| Formula | Symmetry | Case | Method | Mean distance to the nearest neighbour [Å] | Distance between the film's outermost nuclei [Å] | Shortest distance between two atoms [Å] |
|---|---|---|---|---|---|---|
| NaTl2CrCl6(10-10) surface | P-3m1 | 17.9 Å film | HSE06 hybrid DFT | 2.558 | 16.13 | 2.333 |
| Zr5Fe4Co(110) surface | P4/mmm | 6.6 Å film | r2SCAN meta-GGA | 2.716 | 4.696 | 2.579 |
| Co2Pt2NiAl(010) surface | C2/m | 7.4 Å film | r2SCAN meta-GGA | 2.485 | 5.757 | 2.446 |
| Ca4ZnAl(110) surface | P4/mmm | 5.2 Å film | r2SCAN meta-GGA | 3.041 | 2.789 | 3.001 |